WC predicts that CoNiSn4 (space group R-3m) has a density of states within about 0.2 eV of the Fermi energy of 0.373 states/eV per atom.

rev-vdW-DF2 predicts that Hf3ZrCN3 (space group Pm) (+2.4% uniaxial strain along [100]) has a density of states within about 0.2 eV of the Fermi energy of 0.267 states/eV per atom.

MS2 predicts that NiCu5 (space group C2/m) has a density of states within about 0.2 eV of the Fermi energy of 0.420 states/eV per atom.

PBEsol predicts that PdNiSi2 (space group P4mm) (at 3 GPa) has a density of states within about 0.2 eV of the Fermi energy of 0.279 states/eV per atom and an average electron speed at the Fermi level of 6.409 10⁵ m/s.